Simulation summary

- the reaction IrH(CO)4* → Ir(CO)4* + H* on Ir(111) precovered with 5.8 CO per nm², 1.03 nm² cell: RPBE//rev-vdW-DF2 (remark: the layer rearranges into a higher form than its reference, and a lower one may exist; only an estimate, as no saddle converged) apparent activation energy relative to the gas-phase reactant 0.29 eV
- Sb/Au(111) (single adatom): r2SCAN+rVV10 nearest Au neighbor distance in the transition-state geometry of the most favorable hop 2.60 Å, perpendicular height at the transition state for the most favourable hop, referenced to the clean surface's highest atom 1.95 Å, Bader charge in the transition state (TS) of the easiest hop 0.52 e, adatom spin moment magnitude (Hirshfeld) at the lowest-barrier hopping saddle point 0.00 Bohr magnetons
- a shorted capacitor of polar (Pca21) Hf0.5Zr0.5O2 (111) between Ru(0001) electrodes, 6 cation planes thick, ordered alloy, hcp Ru strained to fit the film, abrupt single-domain model, polarization counted from cubic fluorite, with W in place of the metal of the electrode's first plane at its top interface, polarized toward the top interface: PBEsol on r2SCAN+rVV10 geometries (remark: not checked against measurements; the film became distorted at an interface) internal electric field along the film normal (positive along the polarization) -3.0 MV/cm
- hydroxyl-terminated wurtzite ZnO(0001) with bridging OH at a surface density of 5.6 nm⁻², O atom (in C3H10NOSn; bonded to H and Sn, and to Zn of the surface) of the adsorbed product of the step O-SnMe(NMe2)2* + H2O → O-SnMe(NMe2)(OH)* + HNMe2 (earlier: SnMe(NMe2)3 binds at O-H and loses NMe2 as HNMe2), at a coverage of 0.92/nm²: r2SCAN+rVV10 (remark: the slab has an unscreened polarization field; the product may have lower forms) O-H bond distance 0.97 Å, O-Sn bond distance 2.12 Å, r(O_ads–Zn_surf) 2.05 Å, vertical offset Δz from the highest non-H atom of the pre-adsorption surface 0.6 Å
- amorphous indium gallium oxide with an atomic In:Ga ratio of 1:5, O atom (bonded to 1 In and 2 Ga; 3.44 Å from the defect) at interstitial H (charge -1; as H on metal; nearest metals Ga at 1.6 Å, Ga at 1.7 Å, Ga at 2.7 Å, Ga at 3.1 Å and Ga at 3.1 Å): r2SCAN (remark: not checked against measurements; a learned potential made the glass; usually not the lowest form at this charge; without the cell's charged background, about 0.2 eV higher per unit of positive charge; with the core hole its sign may differ) initial-state oxygen 1s core-electron binding energy minus its mean value in the film without defects 0.12 eV, initial-state contribution to the O 1s binding energy shift, referenced to the same atom with no defect present 0.00 eV
- ScAl7N8 [Cm], Mn on Al's site, an ordered alloy, on the 2a site with 4 N neighbours at a mean 1.91 Å: DD-RSH-CAM (remark: less sure for a partly filled d or f shell; a charge may not be stable; the carriers may be the host's own; this method missed its lab check) (+4/+2) charge transition level above the VBM 0.09 eV, (+4/+2) charge transition level below the CBM 5.92 eV
- Si(110), with one F on each top Si atom, etch step H(g) → H (on the site's own Si), with the surface's Si-Si parted (the first reaction of H• near the Si-Si back bond of (*Si)(*SiF)SiF2; once the site has reacted with 1 F2), 1.25 nm² cell: RPBE//r2SCAN+rVV10 (remark: not checked against measurements) energy of the product state with respect to the non-interacting reactants -1.00 eV
- amorphous indium zinc oxide with an atomic In:Zn ratio of 2:1, O atom (bonded to 2 In and 2 Zn; 3.97 Å from the defect) at interstitial H (charge +1; as a hydroxyl; nearest metals Zn at 2.4 Å, In at 2.5 Å, In at 2.6 Å, In at 2.7 Å and Zn at 2.8 Å): HSE06 on r2SCAN geometries (remark: such values missed their lab check; a learned potential made the glass) NQCC C_Q for ¹⁷O 2.52 MHz
- OH adsorbed on AlN(10-10), with one OH on each top Al and one H on each top N, not dissociated, surface concentration 1.08E14 cm-2: RPBE-D3//r2SCAN+rVV10 (remark: not checked against measurements; the surface is metastable, as it has a lower form; at best metastable, as a reacted form is lower in r2SCAN+rVV10; a bond of the surface opens) E_slab+ads − E_slab − E_ads,free -0.35 eV
- HfO2(-111) (monoclinic, hydroxylated, 2.3 terminal OH nm⁻² + 2.3 bridging OH nm⁻²), F atom (in F3S; bonded to S; F-S 1.70 Å) of reacted SF4 (split into F3S (on O) and F (on Hf)), at a coverage of 0.76/nm²: r2SCAN+rVV10 (remark: other products may be lower) vertical offset Δz from the highest non-H atom of the pre-adsorption surface 2.3 Å
- 4H-carborundum, substitutional Sc impurity at the Si site next to a substitutional As impurity at the Si site, 4H polytype, charge +1, spin 1/2, on the hexagonal site of Si and the quasi-cubic site of Si, about Cs symmetry, nucleus: Sc with 5 C at 2.09 to 2.89 Å, part of the defect, 2.16 Å from the atom with the most spin: DD-PBE0 on HSE06 geometries net spin within the atom's Voronoi cell 0.099 electrons
- amorphous In-Ga-Zn-O (In:Ga:Zn = 3:2:1), O atom (neighbours Ga at 1.82 Å (which has 4 O), Ga at 1.88 Å (5 O), In at 2.10 Å (6 O); 3.42 Å from the defect) at an O vacancy holding two H (charge 0; as two H on metals; the missing O was bonded to 3 In and 1 Ga; nearest metals In at 2.1 Å, Ga at 2.2 Å, In at 2.4 Å, In at 2.4 Å and Ga at 3.7 Å): r2SCAN (remark: such values missed their lab check; a learned potential made the glass; the sign means little, as η is near 1) NQCC C_Q for ¹⁷O 3.72 MHz, asymmetry ηQ of the quadrupole coupling tensor 0.91
- a-Si2N2O with 1.7 NH2/nm², 3.4 OH/nm² and 3.4 NH/nm², surface N atom (bonded to 2 H and Si, and to Hf of the adsorbate; level with the adsorbate-free surface's top heavy atom; one of 2 alike) beside intact adsorbed HfCl4, at a coverage of 0.85/nm²: r2SCAN+rVV10 (remark: one small patch, and a learned potential made the glass; the surface is metastable, as it has a lower form) N-H bond distance 1.02 Å, N-Si bond distance 1.77 Å, N–Hf bond length to the adsorbate 2.46 Å
- Sb substituted for one Si atom in the top plane of the Si-terminated hexagonal MoSi2(10-11) surface: r2SCAN+rVV10 on rescaled rev-vdW-DF2 geometries (remark: the same calculation in rev-vdW-DF2 missed its lab check on pure metals) substitution energy of Sb for Si (Sb referenced to gas-phase SbH3 minus 3/2 H2, Si to solid Si) -2.14 eV, E_seg (vs. equivalent site 4.5 Å deep, negative when this site is preferred) -2.97 eV
- the reaction Al(acac)(CH3)2* → Al(acac)(CH3)* + CH3* on Al/Cu-terminated η2-CuAl(001) (axes b < c < a), acac: acetylacetonate: r2SCAN+rVV10//rev-vdW-DF2 (remark: this method puts whole depositions too far uphill) reaction energy relative to isolated adsorbed species, without coadsorbate interactions -0.46 eV
- Ga2O3 (amorphous), O atom (neighbours Ga at 1.82 Å (which has 4 O), Ga at 1.84 Å (5 O), Ga at 2.34 Å (4 O); 2.8 Å from the defect) at an O vacancy (charge 0; the missing O was bonded to 3 Ga; nearest metals Ga at 1.7 Å, Ga at 1.7 Å, Ga at 2.1 Å, Ga at 3.1 Å and Ga at 3.2 Å), broadening of 1 eV, energy axis shifted so the ZnO peak matches experiment: r2SCAN with half a core hole (remark: not checked against measurements; a learned potential made the glass) X-ray absorption cross-section σ at O K-edge peak 1 of 3 1.08 Mb, oxygen K-edge photoabsorption cross section at peak 2 of 3 1.21 Mb, σ_peak (O K-edge XAS, peak 3 of 3) 0.90 Mb